Computed values

When the gas-phase reaction CH3C(O)OH + SiH(NH2)3 → H2 + Si(NH2)3(OC(O)(CH3)) (second reactant: a molecular model of a hydride on nitride; surface modeled: silicon nitride) is calculated with CCSD(T)//ωB97X-D3(BJ) (remark: not checked against measurements), the ΔH_r(T = 298 K) is -109.8 kJ/mol.
When Ga,Nb-codoped polar orthorhombic ZrO2 (Pca2₁) with 3.12% Ga and 3.12% Nb on the cation sites (σ = 0, Zr30GaNbO64 SQS (one configuration), homogeneous P reversal through P4_2/nmc) is calculated with LDA (remark: not checked against measurements), the polarization switching barrier is 27.3 meV per formula unit, the reaction energy of polarization switching, E_final − E_initial, without dopant rearrangement is 0.2 meV per formula unit and the ½ΔP on switching, c-axis component is 54.6 μC cm⁻².
When the gas-phase dissociation MoCp(OH)2 → MoCp(OH) + OH is calculated with PBE0-D3(BJ)//ωB97X-D3(BJ) (remark: not checked against measurements; a ground state's spin is unsure), the bond dissociation energy at 0 K is 3.57 eV.
When Br-doped ferromagnetic Ni(111) (one Ni site substituted, 2.0 Å below the surface) is calculated with RPBE on rescaled rev-vdW-DF2 geometries (remark: the same calculation in rev-vdW-DF2 missed its lab check on pure metals), the E_sub (Br from HBr(g) − ½ H2(g), Ni to FM bulk Ni) is 3.31 eV and the segregation energy ΔE_seg referenced to a like site 4.0 Å beneath the surface (negative values favour this site) is 0.05 eV.
We ran r²SCAN ΔSCF on r²SCAN+rVV10 geometries on an F atom (bonded to Mo, and to Ru of the surface) of intact adsorbed MoF6 on clean RuAl(110) (at a coverage of 1.00/nm²) (remark: its lab check passed, but had no case like this; partly dissociated, with a bond stretched by over 18%; at best metastable, as a reacted form is lower) and found that its F 1s binding energy (referenced to the Fermi level, calibrated to one measured line) is 684.29 eV.
When B1 yttrium monosulphide is calculated with r²SCAN+SOC (remark: not checked against measurements), the Drude plasma frequency squared, (ħω_p,D)² is 47.4 eV².
When the encounter complex of HfI4 and Si(O)(OSiH3)2 on the gas-phase pathway to Hf(OSiI(OSiH3)2)I3 (singlet; second reactant: a molecular model of a silanone, which is an Si=O; surface modeled: silica) is calculated with PW6B95-D3(BJ)//ωB97X-D3(BJ) (remark: not checked against measurements), the ΔH(298 K) relative to separated reactants is -106.3 kJ/mol.
We ran LDA on anatase TiO2 with 4 F for O and 1 Ti vacancy in 8 formula units (lowest arrangement found, stress-free) (remark: the same calculation in r2SCAN+rVV10 missed its lab check; these methods wrongly put other TiO2 phases below rutile) and found that its ΔE_tot w.r.t. the rutile-type phase is 19.8 meV per formula unit.
When hydrolytic cleavage of the silicon–germanium bond of the SiGe model compound SiH3-GeH3 by H2O in an aqueous medium (microsolvated by 3 additional waters, in pure water, direct adduct-free channel) is calculated with ωB97M-V/C-PCM//B3LYP-D4 (remark: this method missed its lab check; in ωB97M-V/SMD it lies below a neighboring minimum, so is no barrier from that side), the TS2 free energy vs. free reactants (2 H transfers, 25 °C) is 96.3 kJ/mol.
When HfCl4 adsorbed on a full inhibitor layer of acetylacetone (enol) (bound by Hacac + OH* → C5H7O2* + H2O; 2.5 per nm²) on native-oxide model for ruthenium consisting of a disordered RuO2 layer on Ru(0001) with 3.8 OH per square nanometre (1.57 nm² supercell) is calculated with transition-state theory on r²SCAN+rVV10 (remark: not checked against measurements; one patch of a glass that a learned potential made; with estimated vibrations), the activation energy of non-dissociative desorption at 250 °C (Arrhenius) is 1.83 eV, the log₁₀ of the Arrhenius prefactor for desorption of the intact molecule, in s⁻¹, at 250 °C is 18.7, the base-10 logarithm of the rate constant for desorption of the intact molecule in s⁻¹ at 150 °C is -3.0, the base-10 logarithm of the rate constant for desorption of the intact molecule in s⁻¹ at 250 °C is 1.1 and the base-10 logarithm of the rate constant for desorption of the intact molecule in s⁻¹ at 350 °C is 3.9.
We ran optB88-vdW//rev-vdW-DF2 on the reaction chain-C6* → CCCC* + C2* on Si-terminated tetragonal MoSi2(112) (chain-C6: a chain of bare carbon atoms) (remark: the same calculation in rev-vdW-DF2 missed its lab check) and found that its activation energy from the adsorbed reactant is 2.33 eV.
When the gas-phase reaction AlH2F → AlHF + H is calculated with RPBE//PBE0-D3(BJ) (remark: not checked against measurements), the ΔH_r(T = 298 K) is 322.2 kJ/mol.
We ran HISS on Al_Ga near the a-SiO2/a-InGaZnO4 interface (model 2) (in the amorphous InGaZnO4, 6.4 Å away from interface 1) (remark: one site in one model; shallow levels aren't counted) and found that its only stable charge state within the gap of amorphous InGaZnO4 is 0.00 e.
We ran CCSD(T)//ωB97X-D3(BJ) on the gas-phase dissociative electron attachment e⁻ + MnO → Mn + O⁻ (remark: not checked against measurements; some of this molecule's thresholds have a large triples correction) and found that its thermochemical reaction threshold ΔE(0 K) is 2.31 eV.
When Sn in place of Ti at the 180° domain wall on (100) in tetragonal BaTiO3 (with a and b clamped to SrTiO3, charge 0, defect at (0.5, 0.5, 0.5) of the non-polar parent's cell, one defect per 65 Å² of wall, wall moving held flat) is calculated with HSE06 on r²SCAN+rVV10 geometries (remark: not checked against measurements; may not be converged with the cell's length), the domain-wall motion barrier without the defect, for the same wall area is 0.413 eV.
When polar orthorhombic (Pca21) ZrO2 with Sr on 9.38% of the cation sites and compensating vacancies on 4.69% of the O sites (fully relaxed (zero stress), one Zr29Sr3O61 SQS realization, single ferroelectric domain, Voigt axes 1 ∥ long lattice vector and 3 ∥ P counted from fluorite) is calculated with HSE06 (remark: not checked against measurements; the polar phase is strongly distorted), the 33 component of the piezoelectric stress tensor e is -0.99 C/m2, the 31 component of the piezoelectric stress tensor e is -0.68 C/m2, the 32 component of the piezoelectric stress tensor e is -1.11 C/m2, the 15 component of the piezoelectric stress tensor e is 0.06 C/m2 and the 24 component of the piezoelectric stress tensor e is 0.63 C/m2.